m-ZrO$_2$, complex formed by magnesium on the zirconium site and niobium on the zirconium site, charge -2, spin 1/2, about C1 symmetry, nucleus: O with 1 Nb at 2.00 Å, 1 Zr at 2.00 Å and 1 Mg at 2.04 Å, 2.0 Å from the atom with the most spin by DD-PBE0 on HSE06 geometries -> ¹⁷O hyperfine coupling (A$_{xx}$ + A$_{yy}$ + A$_{zz}$)/3 2.83 MHz, ¹⁷O anisotropic hfi parameter (A∥ − a)/2 -2.34 MHz, e²qQ/h for ¹⁷O 1.41 MHz, ∫(ρ↑ − ρ↓) dV over the atom's Voronoi cell 0.013 electrons
bare TiN(100), surface N atom (bonded to 5 Ti, and to W of the adsorbate; level with the adsorbate-free surface's top heavy atom) beside the adsorbed product of the step WF6 → WF5* + F*, coverage 0.86 per nm² by r2SCAN on r2SCAN+rVV10 geometries (remark: the program warned about the relaxation's electronic state; the product may have lower forms) -> Bader effective charge of nitrogen in the ground state -1.83 e, net Bader charge of the core-ionized nitrogen atom, core-hole charge included -1.53 e
wurtzite AlN (P63mc), Be on Al's site next to a vacancy of N, charge -1, spin 1/2, about Cs symmetry, nucleus: Al with 4 N at 1.86 to 1.91 Å, 5.86 Å from the atom with the most spin, mean of 2 alike by PBEsol on HSE06 geometries (remark: the sign means little, as η is near 1) -> quadrupole coupling constant C$_Q$(²⁷Al) 2.70 MHz
monoclinic HfO$_2$, complex formed by lutetium on the hafnium site and lithium at an interstitial site, lowest-energy structure taken separately for each charge by HSE (remark: not checked against measurements) -> trap level E$_t$ − E$_v$ (0/+) 0.28 eV, pressure coefficient of the (+1/0) charge transition level with respect to the valence band edge -9 meV/GPa, d[E$_C$ − ε(+1/0)]/dP 10 meV/GPa
step RhCl(PF3)2* + Al* → Rh(PF3)2* + AlCl* on Rh(211) with a preadsorbed Al coverage of 5.6 nm⁻², periodic surface cell of 1.78 square nanometres by harmonic transition-state theory on optB88-vdW//rev-vdW-DF2 (remark: the same calculation in rev-vdW-DF2 missed its lab check on clean surfaces' barriers; an adsorbed state may be short-lived; it may split as it lands; may be too fast, as any rise to the separated fragments isn't counted) -> base-10 logarithm of the per-site forward rate constant in s⁻¹ at 200 °C and unit coverages 13.0, base-10 logarithm of the per-site forward rate constant in s⁻¹ at 300 °C and unit coverages 13.0, base-10 logarithm of the per-site forward rate constant in s⁻¹ at 400 °C and unit coverages 12.9
reactant complex of the gas-phase protolysis Ni(EtCp)2 + HCOOH → Ni(EtCp)(HCOO) + EtCpH, triplet; EtCpH: 1-ethylcyclopentadiene by ωB97X-D3(BJ) -> entropy difference ΔS vs. free reactants (298 K, 1 bar) -151.3 J/(mol K), Σq_Hirshfeld (atoms of reactant 1) 0.05 e, net spin population on the first reactant fragment 1.99
dimerized Ge(100)-(2×1) with one terminal Ge-H bond per dimer atom, etch step F2(g) → F (on a further Ge) + F (on the site's neighbour H), with the surface's Ge-H (the named bond) parted, which frees HF (the first reaction of F2 near the Ge-H end group's bond of (*Ge)2(*GeH)GeH), A$_{cell}$ = 1.28 nm² by r2SCAN+rVV10 -> change in outward dipole moment per cell from the initial surface to the adsorbed products -0.05 e Å
In-Ga-O in the amorphous phase (In:Ga at. ratio 1:5), Ga atom (bonded to 4 O and 1 H; to 4 O without the defect; 1.81 Å from the defect) at an O vacancy holding two H (charge +2; as one H on metal and a hydroxyl; the missing O was bonded to 1 In and 2 Ga; nearest metals Ga at 1.8 Å, Ga at 1.9 Å, In at 2.3 Å, Ga at 3.1 Å and Ga at 3.3 Å) by r²SCAN (remark: not checked against measurements; a learned potential made the glass; without the cell's charged background, about 0.2 eV higher per unit of positive charge; with the core hole its sign may differ) -> Ga 1s XPS binding energy shift (initial-state approximation) referenced to the mean of all Ga sites in the defect-free film 0.42 eV, Ga 1s binding energy shift in the initial-state approximation, relative to the same atom without the defect 0.65 eV
amorphous In-Ga oxide (In:Ga = 3:1), O atom (bonded to 2 In and 1 Ga at 1.85 to 2.22 Å), defect-free, quenched sample 5 by LAK on r2SCAN geometries (remark: such values missed their lab check; a learned potential made the glass) -> ¹⁷O C_Q 5.20 MHz
bixbyite In2O3 (Ia-3), Co on In's site, on the In site with 6 O neighbours at a mean 2.18 Å, net spin 4 μB at charge 0 and 3 μB at charge -1 by HSE (remark: such energies were too low in their lab check) -> vertical absorption energy for exciting an electron from the defect at charge -1 to the conduction band 1.42 eV
a-Al$_2$O$_3$ (7.2 OH/nm²), F atom (in a molecule with no bond to the surface; bonded to C; one of 8 alike) of intact adsorbed octafluorocyclobutane, coverage 0.90 × 10¹⁴ cm⁻² by r2SCAN on r2SCAN+rVV10 geometries (remark: one small patch, and a learned potential made the glass; the surface is metastable, as it has a lower form; a bond of the surface opens) -> Bader effective charge of fluorine in the ground state -0.66 e, net Bader charge of the core-ionized fluorine atom, core-hole charge included 0.05 e, increase in the adsorbate's Bader electron population with the core hole (an overestimate of the charge transfer) 0.05, initial-state F 1s CLS range over like atoms (max − min) 0.39 eV
amorphous In-Zn oxide (In:Zn = 5:1), O atom (neighbours Zn at 2.00 Å (which has 5 O), In at 2.09 Å (6 O), In at 2.12 Å (6 O); 2.66 Å from the defect) at an O vacancy (charge +2; the missing O was bonded to 4 In; nearest metals In at 2.0 Å, In at 2.5 Å, In at 2.9 Å, In at 3.0 Å and Zn at 3.2 Å) by HSE06 on r2SCAN geometries (remark: such values missed their lab check; a learned potential made the glass; includes a lasting rearrangement of the glass) -> ¹⁷O C_Q -2.45 MHz, η$_Q$ 0.78
clean Si$_{0.25}$Ge$_{0.75}$(001)-(2×1) surface, band of the Si-H stretch of SiH bonded to two Ge and Si (one mode per cell) at the reacting site after the step SiH3CH3(g) → SiH2CH3* + H* (at the two atoms of one dimer (bare Si and bare Si)), 2.5 nm² per periodic cell by rev-vdW-DF2 (remark: the product may have lower forms) -> average interatomic distance in the bonds that stretch 1.508 Å
4H-SiC, copper on the silicon site, 4H polytype, charge -3, on the Si site with 4 C at 1.89 to 1.90 Å, atom: Si with 4 C at 1.80 to 1.91 Å, 3.0 Å from the defect by PBEsol ΔSCF on r2SCAN geometries (remark: such values missed their lab check; the frozen core may make Si's shifts 10 to 20% too large) -> Si 2p core-level shift relative to the same site in the perfect crystal -1.41 eV, Si 2p BE shift referenced to the mean over Si sites in the pristine host -1.39 eV
α-cristobalite SiO2(101) with 4.9 single silanols per nm², C atom (in C8H19HfN2O2; bonded to 3 H and C; C-C 1.49 Å) of the adsorbed product of the step O-Hf(NEtMe)3* + AcOH → O-Hf(NEtMe)2(OAc)* + HNEtMe (earlier: Hf(NEtMe)4 binds at O-H and loses NEtMe as HNEtMe), coverage 0.61 per nm² by r2SCAN ΔSCF on r2SCAN+rVV10 geometries (remark: not checked against measurements; the product may have lower forms) -> ΔE$_B$(C 1s) relative to C coordinated by 3 H and one C in AcOH gas -0.47 eV, C 1s chemical shift in the initial-state approximation, referenced to carbon bonded to 3 H and one C in the free AcOH molecule 0.37 eV, core-hole screening contribution to the C 1s binding energy shift with respect to C bound to 3 H and another C in gaseous AcOH -0.84 eV
CdTe (F-43m), in tension along [210], other stresses relaxed by r²SCAN -> transverse strain along [001] at 15% tensile strain -10.3 %, transverse strain along [001] at 17.5% tensile strain -12.9 %, transverse strain along [001] at 20% tensile strain -15.7 %, transverse strain along [001] at 22.5% tensile strain -18.9 %, transverse strain along [001] at 25% tensile strain -22.1 %, transverse strain along [001] at 27.5% tensile strain -25.2 %
the second intermediate in the aqueous cleavage of the Ti-O bond of Ti(OH)3-OSi(OH)3 (a cluster model of a silicate of Ti) by HCl, 3 further explicit waters, etchant at 1 mol/L, its parts already together, a path on which the metal first binds the new group; at this point: with the bond whole and a new group other than water on the metal by ωB97M-V/SMD//B3LYP-D4 -> Ti-O Wiberg bond order (bond to the leaving group) 0.11
oxidative reaction of the HO$_2$⁻ ion with the Ge–Ge linkage of Ge(GeH$_3$)(OH)F–GeH$_3$ (a molecular model of germanium) in aqueous medium, reactants plus 3 explicit H2O, etchant conc. 1 M, multistep oxidative route by r2SCAN-D4/SMD//B3LYP-D4 (remark: this method missed its lab check; the change with temperature is unreliable; ωB97M-V's barriers for Ge and SiGe are far above those from measured etch rates) -> decadic logarithm of the Eyring–Polanyi rate per bond in s⁻¹ at 80 °C with etchant at 1 mol dm⁻³ 8.8
gas-phase abstraction Rh(MeCp)(chd) + Br → Rh(cyclo[CH2CHCHCHCHCH])(MeCp) + HBr, chd: 1,3-cyclohexadiene by ωB97M-V//ωB97X-D3(BJ) (remark: this method missed its lab check on activation energies) -> H(TS) − H(separated reactants) at 298 K on the doublet (S = 1/2) surface -9.2 kJ/mol
ScAl (Pm$\bar{3}$m), substrate-free layer, 1.43 nm thick, parallel to the (110) plane, 6-layer slab at 300 K, current in the [001] direction by r²SCAN (remark: not checked against measurements) -> conductance per unit width in the ballistic limit 6.77 G₀/nm, ballistic electrical conductance divided by cross-section area 0.367 ×10¹⁵ S/m², ratio of ballistic conductance per cross-sectional area to that of the bulk 0.967, σ/σ$_{bulk}$ in the constant relaxation time approximation with τ = τ$_{bulk}$ 0.904
(0001) surface of β-Si$_3$N$_4$ with NH$_2$ and NH coverages of 6.0 and 6.0 nm⁻², C atom (in a molecule with no bond to the surface; bonded to 3 H and N; one of 8 alike) of intact adsorbed Hf(NMe2)4, coverage 0.67 × 10¹⁴ cm⁻² by PBEsol ΔSCF on r2SCAN+rVV10 geometries (remark: not checked against measurements) -> C 1s core-level shift (CLS) vs. C bonded to 3 H and N in gas-phase TDMAH, averaged over 8 such atoms -0.65 eV
bare silicon (001) wafer surface, 2×1 reconstructed, reaction SnH4(g) → SnH3* + H* (dissociative adsorption) at neighbouring atoms of two dimers in one row (bare Ge and bare Ge), in-plane supercell area 2.36 nm² by r2SCAN+rVV10 (remark: not checked against measurements) -> precursor-state adsorption energy before reaction (negative = bound) -0.73 eV
HF-induced splitting of Si(OH)F$_2$-OSiH$_3$ (SiO$_2$ model cluster) at its Si–O bond under aqueous conditions, 2 additional explicit H₂O, etchant at 1 mol L⁻¹, associative reaction path by DLPNO-CCSD(T)/CBS//B3LYP-D4 plus ωB97M-V/SMD solvation (remark: this method missed its lab check; the change with temperature is unreliable) -> decadic logarithm of the Eyring–Polanyi rate per bond in s⁻¹ at 80 °C with etchant at 1 mol dm⁻³ 4.3
Mn solute at the bcc Mo Σ17(530)[001] STGB, occupying Mo lattice sites, 1.15 solutes per nm² by r2SCAN + Landauer transport (remark: this method missed its lab check on pure metals' clean boundaries; what a magnetic solute adds depends strongly on the functional; the functionals differ on the solute's moment; may not be converged) -> additional specific resistance due to the solute -0.047 fΩ m², ASR (area-specific resistance) 0.813 fΩ m², mean electron reflection probability 49.3 %, Landauer conductance per unit area 0.6067 ×10¹⁵ S/m²
SiH$_4$* → SiH$_3$* + H* step on Si-terminated Mo$_3$Si(110) at a PF$_3$ precoverage of 3.7 nm⁻², slab cell with a surface area of 1.35 nm² by RPBE//rev-vdW-DF2 (remark: the layer rearranges into a higher form than its reference, and a lower one may exist) -> activation barrier relative to the adsorbed reactant 0.20 eV, E$_{TS}$ − E(separately adsorbed products) 0.06 eV, energy of the activated complex relative to the reactant in the gas phase 0.04 eV, coverage-induced shift of the transition-state energy from its clean-surface value, both relative to the gas phase 0.67 eV
single Cu adatom at a square-microfacet (A-type) step on the Re(0001) surface by transition-state theory on RPBE with r2SCAN+rVV10's prefactor (remark: the same calculation in r2SCAN+rVV10 missed its lab check on barriers) -> adatom jump rate per path on the terrace at 25 °C 6.7e+09 s⁻¹, adatom jump rate per path on the terrace at 100 °C 2.2e+10 s⁻¹, adatom jump rate per path on the terrace at 250 °C 8.2e+10 s⁻¹
amorphous TiSi$_2$O$_6$ network, one NO molecule, at one cell's bottleneck, in a ring of 3 Ti, 4 Si and 7 O atoms, centred 1.97 Å from the nearest atom of the undisturbed glass, closest contact N to O 2.40 Å by PBE0-D3(BJ) on r2SCAN+rVV10 geometries (remark: not checked against measurements; a learned potential made the glass; the search can miss sites where the gas takes an electron or reacts) -> energy barrier for permeation from the gas phase to the highest saddle point on the most favourable path through the glass 0.71 eV, diffusion energy barrier ΔE$_{diff}$ (top of the easiest pathway through the glass, with the lowest-energy site as zero) 1.06 eV
In-Ga-O in the amorphous phase (In:Ga at. ratio 1:2), Ga atom (bonded to 5 O; 3.50 Å from the defect) at an O vacancy (charge +2; the missing O was bonded to 1 In and 2 Ga; nearest metals Ga at 2.1 Å, Ga at 2.2 Å, In at 2.9 Å, In at 3.3 Å and Ga at 3.4 Å) by HSE06 on r2SCAN geometries (remark: such values missed their lab check; a learned potential made the glass) -> ⁷¹Ga quadrupole coupling C_Q (eQV_zz/h) 3.1 MHz
the aqueous cleavage of the Ge-Ge bond of GeH2(GeH3)-GeH3 (a cluster model of germanium) by HF, 6 further explicit waters, etchant at 1 mol/L, direct path with no adduct by ωB97M-V/C-PCM//B3LYP-D4 (remark: this method missed its lab check; ωB97M-V's barriers for Ge and SiGe are far above those from measured etch rates) -> ΔG‡ at 25 °C (maximum rise in G from the reactants or any prior minimum) 166.7 kJ/mol, decadic logarithm of the Eyring–Polanyi rate per bond in s⁻¹ at 25 °C with etchant at 1 mol dm⁻³ -16.4
dissociation of adsorbed CH$_3$CH$_2$I into C$_2$H$_5$* and I* on Ru(0001) bearing 1.3 1,5-cyclooctadiene per nm², 1.59 nm² cell, cod: 1,5-cyclooctadiene by optB88-vdW//rev-vdW-DF2 (remark: the same calculation in rev-vdW-DF2 missed its lab check on clean surfaces' barriers; the clean surface's cell may differ in width; further bonds break past the saddle) -> coverage-induced shift of the transition-state energy from its clean-surface value, both relative to the gas phase 0.19 eV
F-doped 2H-MoTe$_2$ (P63/mmc, 6.25% of Te sites substituted, 1.6×10²¹ cm⁻³), bulk van der Waals crystal, ordered neutral dopants, lattice fixed at undoped-host r2SCAN+rVV10 values, 3m site, without spin-orbit coupling by HSE06 on r2SCAN+rVV10 geometries (remark: not checked against measurements; another form is close in energy, and other methods may prefer it) -> ΔE$_{VBM}$ (doped minus undoped, host cores aligned) -0.130 eV, retained spectral weight at the valence band maximum (VBM) 83 %, proportion of the VBM wavefunction residing on F 0.4 %, minority-minus-majority spin splitting of the valence band maximum (VBM) 0.075 eV, energy shift of the bottom of the conduction band on doping, with the cores of the host atoms lined up 0.242 eV, spectral weight retained by the conduction band edge 62 %
aqueous cleavage of the Si-H bond of Si-H on the dimer of a nine-atom cage cut from Si(100) and capped with H (a cluster model of silicon) by acid hydrolysis with H3O⁺, direct mechanism with no adduct intermediate, 3 additional explicit waters, etchant concentration 1 mol/L by LC-ωPBE-D3(BJ)/SMD//B3LYP-D4 (remark: this method missed its lab check; probably too high, as the hydronium must stay beside the bond) -> free energy of the pre-reaction complex with respect to the isolated reactants at 25 °C 31.4 kJ/mol, free energy barrier measured from the isolated reactants at 25 °C for forming Si–O and breaking Si–H with H transfer 178.4 kJ/mol, ΔG of the product complex vs. separated reactants (25 °C) -0.7 kJ/mol